formula & symmetry & system & functional & Bader charge of Nb (on the site nearest the fault plane) [e] & distance from Nb to its nearest atom (on the site nearest the fault plane) [Å] & Bader charge of Nb (far from the fault) [e] & distance from Nb to its nearest atom (far from the fault) [Å] & relaxation volume (far from the fault) [Å³] \\
\hline
RuAl & Pm-3m & Nb on Ru's site at the antiphase boundary on (112), with a shift of 1/2[11-1], after sliding sideways from the ideal structure & DFT (r2SCAN) & 0.83 & 2.491 & 0.80 & 2.737 & 7.2 \\
RhAl & Pm-3m & Nb on Rh's site at the antiphase boundary on (110), with a shift of 1/2[1-11], after sliding sideways from the ideal structure & DFT (r2SCAN) & 0.20 & 2.655 & -0.31 & 2.654 & 7.6 \\